Task: estimate the vdW-DF-cx result for tetragonal Li3In in I4/mmm.
Answer: DOS near EF (about ±0.2 eV) 0.390 states/eV per atom and ⟨vF⟩ 7.777 10⁵ m/s

Q: What does r²SCAN give for a (100)-oriented surface of monoclinic In2O3 in C2/m (17.4-Å-thick slab)?
A: The valence band maximum below the vacuum level is 6.53 eV.
When In2O3 (Ia-3) is measured, the ionisation energy is 8.15 eV.

Q: What does r²SCAN give for a neutral O vacancy (next to 2 Sb and 1 Zn) in schafarzikite-type ZnSb2O4 (28-atom cell, chemical potentials of the pure elements)?
A: The E_form is 3.81 eV.

Task: estimate the GGA-PBEsol result for a neutral Pd vacancy (11-fold site) in trigonal Pd6GeSi2 in P31m (27-atom cell, chemical potentials of the pure elements).
Answer: E_form 1.58 eV

Task: estimate the r²SCAN result for Ba substituting for Sr in tetragonal SrHfO3 in I4/mcm (1 in 8).
Answer: ΔE_sub 0.11 eV

Task: estimate the vdW-DF-C09 result for a (010)-oriented surface of rhombohedral AgAl3 in R-3m (5.8-Å-thick slab).
Answer: computed VBM–CBM gap 0.00 eV

Task: estimate the GGA-PBE result for monoclinic Cd3SSeTe in Cm.
Answer: shortest interatomic distance 2.575 Å

Q: What does GGA-PBE give for cubic Fe3Ag in Pm-3m (remark: doubtful)?
A: The mixing enthalpy (reference states: Ag and Fe, both in space group Fm-3m) is 198.2 meV/atom.